Calculations on SrTlB₂O₆ (R3̄, No. 148) with DFT (r2SCAN) yield a formation energy of -2.11 eV/atom. With DFT-PBEsol, we obtain for Pb₃Zn₂S₄Te (R3m, No. 160) a formation energy of -0.40 eV/atom. Calculations on BaInPdCd (R3m) with RPA@r²SCAN yield a formation energy of -0.49 eV/atom. With r²SCAN+SOC, we obtain for LaYPtCu (Amm2, No. 38) a formation energy of -0.75 eV/atom. Calculations on PdAu₂AgIn (P3m1, No. 156) with DFT-PBEsol yield a formation energy of -0.11 eV/atom. With DFT (r2SCAN), we obtain for MgAg₂Sn (P4/mmm, No. 123) a formation energy of -0.08 eV/atom. Calculations on ZrAgAl₂ (P4/mmm, No. 123) with hybrid DFT (HSE06) (remark: doubtful: it includes the strain energy of another functional's geometry) yield a formation energy of -0.40 eV/atom. Calculations on Ca₂HgF₆ (Immm, No. 71) with DFT-PBEsol yield a formation energy of -3.11 eV/atom. Calculations on InGaAl₃P₅ (Imm2, No. 44) with DFT-PBEsol yield a formation energy of -0.46 eV/atom. Calculations on Y2GaSi2 (Immm) with DFT-PBEsol yield a formation energy of -0.79 eV/atom. Calculations on Mg₃TiRh₄ (R3̄m, No. 166) with DFT-PBEsol yield a formation energy of -0.61 eV/atom. With DFT-PBEsol, we obtain for IrGaO₄ (I4₁md, No. 109) a formation energy of -1.28 eV/atom.